First-principles data

* Li2Ta3N5 [C2/m], Nb substituting for Ta (site 2 of 3), 16.7% Nb: LDA electronic DOS in a window of about ±0.4 eV centered on the Fermi energy 0.162 states/eV per atom
* YMn7O12 [Im-3]: r²SCAN (remark: not the ground state) electronic DOS in a window of about ±0.4 eV centered on the Fermi energy 0.162 states/eV per atom, DOS spin polarization near EF 99.43 %, maximum local spin moment 3.620 μ_B
* SrCa2LaIr [P2/m]: HSEsol electronic DOS in a window of about ±0.4 eV centered on the Fermi energy 0.609 states/eV per atom
* monoclinic SbP5 [P2_1/m]: PBEsol electronic DOS in a window of about ±0.4 eV centered on the Fermi energy 0.150 states/eV per atom, isotropic shear modulus μ (Hill approximation) 29.28 GPa, Hill Young's modulus EH 73.38 GPa, Hill-averaged Poisson ratio 0.253, polycrystalline longitudinal sound velocity 4.832 km s⁻¹, S-wave velocity of the polycrystalline material 2.778 km s⁻¹